oxygen vacancy with incorporated hydrogen near the interface between amorphous Al<sub>2</sub>O<sub>3</sub> and the amorphous SiO<sub>2</sub> beneath it, distance from interface 1 into the amorphous Al<sub>2</sub>O<sub>3</sub>: 0.6 Å; HISS (remark: one site in one model; the passivant doesn't stay bonded at the defect; includes a wider rearrangement of the stack; an unsure charge correction; its depth differs with its charge; the same calculation in HSE06 missed its lab check); (+3/+1) charge transition level above the VBM of amorphous Al<sub>2</sub>O<sub>3</sub> 2.07 eV